Computed values

W-doped InGaZnO4 (R3m, 4% of In sites, 4.9×10²⁰ cm⁻³), Ga and Zn on distinct layers, neutral supercell dopants, host r2SCAN lattice constants, 3m site symmetry, SOC neglected by TASK on r2SCAN geometries (remark: not checked against measurements; dopant states pin the Fermi level, so the carrier count is an estimate) => mean energy of the minority-spin W d level in the conduction band (above the valence band edge) 6.04 eV, bottom of the minority-spin W d level in the conduction band (above the valence band edge) 5.76 eV, top of the minority-spin W d level in the conduction band (above the valence band edge) 6.56 eV, filling of the minority-spin W d level in the conduction band 0.0 %, share on W of the minority-spin W d level in the conduction band 34 %